Task: estimate the HSE06 hybrid DFT result for AlTiTaO6 in P312.
Answer: calculated band gap 4.03 eV

Q: What does r2SCAN meta-GGA give for LaBiS in P4/nmm?
A: The density is 7.47 g/cm³, the cohesive energy is 4.76 eV/atom and the states at Fermi level is 0.073 per eV per atom.

Task: estimate the r²SCAN+rVV10 with independent particles and HSE06's gap, at long wavelengths result for orthorhombic Cs3TaSe4 in Pnma, orthorhombic.
Answer: long-wave birefringence by independent particles 0.014 and long-wave refractive index by independent particles 2.08

Q: What does r2SCAN meta-GGA give for tetragonal MnPt4 in I4/m, tetragonal?
A: The energy of formation is -0.35 eV/atom.

Q: What does G0W0 with spin-orbit coupling give for rhombohedral YAc2ScO6 in R3, rhombohedral?
A: The calculated band gap is 6.30 eV.

Task: estimate the HSE06 hybrid DFT result for tetragonal Cd2SiO4 in I-4, tetragonal.
Answer: energy of formation -1.84 eV/atom

Q: What does r2SCAN meta-GGA give for tetragonal Mg5HgGa3Al in P4mm, tetragonal?
A: The volume is 19.0 Å³/atom.

Q: What does r2SCAN meta-GGA give for cubic ordered Sr0.5Ca0.5Al2 in F-43m, cubic?
A: The width of the hyperbolic range of photon energy is 0.00 eV, the chroma C* is 10, the lightness L* is 79, the redness a* is 8, the yellowness b* is -6 and the least plasma energy over polarisations is 5.56 eV.